At the r2SCAN level, the (213) surface of V5Si3 [I4/mcm] shows a surface energy of 2.41 J/m2.

According to r²SCAN+rVV10, the (112) surface of Y2Zn5Si [Cmcm] has a surface energy of 1.60 J/m2.

At the r2SCAN level, the (111) surface of FePd7 [Fm-3m] shows a surface energy of 1.55 J/m2.

At the r2SCAN level, a (011)-oriented surface of Sr2Zn2Al [Immm, no. 71] shows a surface energy of 0.57 J/m2.

At the r2SCAN level, a (211)-oriented surface of cubic antiperovskite Sr3BiN shows a surface energy of 0.79 J/m2.

At the r²SCAN+rVV10 level, the (120) surface of NaSbBr4 [P2/c] shows a surface energy of 0.24 J/m2.

At the r2SCAN level, a (100)-oriented surface of terbium phosphide (TbP) [Fm-3m, no. 225] shows a surface energy of 0.83 J/m2.

According to r2SCAN, a (001)-oriented surface of WGeAs [C2/m, no. 12] has a surface energy of 1.56 J/m2.

At the r2SCAN level, the (0001) surface of Sr3Al2O6 [R32] (remark: perhaps lowered by a distortion) shows a surface energy of 1.19 J/m2.

According to r2SCAN, a (021)-oriented surface of Ni5Si2 [Cccm, no. 66] (ISPIN = 1) has a surface energy of 2.12 J/m2.

At the r2SCAN level, a (110)-oriented surface of ordered Mg0.5Zn0.5S [Pna21, no. 33] shows a surface energy of 0.54 J/m2.

At the r²SCAN+rVV10 level, the (100) surface of Ag2CuPTe4 [I-4] (remark: perhaps lowered by a distortion) shows a surface energy of 0.46 J/m2.

At the r2SCAN level, a (11-20)-oriented surface of Y2Co15Ga2 [R-3m, no. 166] shows a surface energy of 1.92 J/m2.

At the r2SCAN level, a (210)-oriented surface of Cu8Mg4Ge4PTe15 [Cm, no. 8] shows a surface energy of 0.41 J/m2.

At the r²SCAN+rVV10 level, a (100)-oriented surface of La5Ge2C2 [Pbam, no. 55] shows a surface energy of 0.87 J/m2.

At the r²SCAN+rVV10 level, a (111)-oriented surface of Cu4MnTe4 [I-42m, no. 121] shows a surface energy of 0.52 J/m2.

According to r2SCAN, a (010)-oriented surface of Mn5Ge [Cmmm, no. 65] has a surface energy of 1.58 J/m2.

According to r2SCAN, a (001)-oriented surface of Pd5Pt5In2 [C2/m, no. 12] has a surface energy of 1.69 J/m2.

At the r²SCAN+rVV10 level, a (10-2)-oriented surface of double perovskite Sr2CdWO6 [P21/c, no. 14] shows a surface energy of 1.33 J/m2.

According to r2SCAN, a (110)-oriented surface of Heusler Co2MnSi [Fm-3m, no. 225] has a surface energy of 2.41 J/m2.

At the r2SCAN level, the (310) surface of Mo3Re2C [P4132] shows a surface energy of 2.92 J/m2.

According to r2SCAN, a (221)-oriented surface of A15 Mo3Pt [Pm-3n, no. 223] has a surface energy of 2.91 J/m2.

At the r²SCAN+rVV10 level, a (10-10)-oriented surface of Cs3Bi2I6Br3 [P-3m1, no. 164] shows a surface energy of 0.17 J/m2.

According to r²SCAN+rVV10, the (12-1) surface of AgCuGa2Te2Se2 [C2] has a surface energy of 0.47 J/m2.